{"formula": "LaAg(SeO₄)₂", "sg": "P1̄", "xc": "r2SCAN meta-GGA", "electron occupation of the 4p subshell per selenium atom": 1.4, "band center ε_4p − E_VBM of occupied Se states [eV]": -6.33, "electron occupation of the 2p subshell per oxygen atom": 4.8, "band center ε_2p − E_VBM of occupied O states [eV]": -3.25}
{"formula": "rubidium technetium hydride Rb₃TcH₈", "sg": "I4̄2m", "xc": "r2SCAN shifted to the HSE06 gap", "photon energy hν at the 1 per micron onset of direct absorption [eV]": 3.94, "computed offset of the absorption onset above the band gap [eV]": 0.45, "photon energy hν at the 10 per micron onset of direct absorption [eV]": 4.60, "direct optical absorption coefficient α at λ = 589 nm [per μm]": 0.00, "limiting efficiency of a 0.5-micrometre-thick solar cell based on the direct absorption spectrum [%]": 0.3}
{"formula": "sodium lithium mercury bromide NaLiHgBr₄", "sg": "Imma", "xc": "HSE06 hybrid DFT", "computed smallest direct gap [eV]": 2.91, "computed band gap including spin-orbit coupling [eV]": 2.76, "computed smallest direct gap including spin–orbit coupling (SOC) [eV]": 2.76}
{"formula": "Nb₃SeI₆Br", "sg": "P3m1", "xc": "HSE06 hybrid DFT", "computed smallest direct gap [eV]": 1.19, "computed band gap including spin-orbit coupling [eV]": 1.11, "computed smallest direct gap including spin–orbit coupling (SOC) [eV]": 1.11}
{"formula": "intermetallic MgZn", "sg": "Pnma", "xc": "r2SCAN meta-GGA", "free-carrier plasma energy without interband screening [eV]": 6.72, "minimum Drude plasma frequency over polarization directions [eV]": 6.19, "position of the lowest plasmon resonance [eV]": 11.67, "plasmonic figure of merit −ε′/ε″ at 633 nm": 0.77, "solar absorptivity of the opaque material [%]": 23, "light transmittance τv of a 10 nm layer [%]": 11}
{"formula": "cesium cerium copper sulfide CsCe₂CuS₄", "sg": "Cmcm", "xc": "r2SCAN+rVV10", "electron effective mass along a [m₀]": 0.62, "effective electron mass in the b direction [m₀]": 1.2, "electron effective mass me* along the c direction [m₀]": 9.8}
{"formula": "CuTaPS₅", "sg": "P1̄", "xc": "r2SCAN+rVV10", "elastic stiffness constant C11 [GPa]": 128, "elastic stiffness constant C12 [GPa]": 9.1, "elastic stiffness constant C13 [GPa]": 14.9, "elastic stiffness constant C22 [GPa]": 28.8, "elastic stiffness constant C23 [GPa]": 8.3, "elastic stiffness constant C33 [GPa]": 61.7}
{"formula": "nickel palladium selenide Ni₄PdSe₈", "sg": "C2/m", "xc": "r2SCAN meta-GGA", "elastic stiffness constant C46 [GPa]": -4.1}